Formula & Space group & System & Functional & Remark & Result \\
\hline
Sc2GeSe4 & I4_1/amd, #141 & - & rSCAN & - & calculated largest energy gap near the Fermi level 0.884 eV; calculated energy separation between the highest filled and lowest empty states 0.884 eV \\
(001) scheelite LuPO4 surface & - & 13.7 Å slab & LDA & doubtful: it includes the strain energy of another functional's geometry & surface formation energy 1.06 J/m^2 \\
Al3Ga3S6TeSe2 & Cm & - & HSE06 & - & calculated band-gap energy 1.60 eV \\
Ti2Sn3SSe9 & Cm, #8 & ultrathin sheet, 2-layer-thick film & SG4 & - & WF 5.70 eV \\
Zr2Cu2GeSiP2 & P-4m2, #115 & - & TM & - & electronic density of states near the Fermi level (within about 0.4 eV) 0.169 states/eV per atom \\
Nb3VS8 & Imm2 & - & SevenNet-0 (machine-learned potential) & doubtful: it includes the strain energy of another functional's geometry & energy relative to the composition-weighted average of NbS2 and VS2 in their P63/mmc forms 9.978 meV per atom \\
(100) Ca2CuO2Cl2 surface & I4/mmm, #139 & 7.6 Å slab & r²SCAN & - & electronic density of states near the Fermi level (within about 0.2 eV) 0.258 states/eV per atom \\
(001) TlAt surface & Fm-3m, #225 & 14.0 Å slab & PBEsol & - & surface formation energy 0.10 J/m^2 \\